First-principles data

Calculations on a pair made of an As-on-Ga antisite defect and a Ga-on-As antisite defect in zinc-blende GaAs (space group #216) (charge +1, spin 1/2, about Cs symmetry, nucleus: As with 4 Ga at 2.45 to 2.46 Å, 3.97 Å from the atom with the most spin, mean of 2 alike) with hybrid DFT (HSE06) (remark: probably depends on the cell's size; sensitive to the k-mesh) yield an atomic spin population (Voronoi partitioning) of 0.020 electrons, a PAW-sphere p spin population of the atom of 0.011 electrons and a Nd↑ − Nd↓ in the atom's PAW sphere of 0.001 electrons.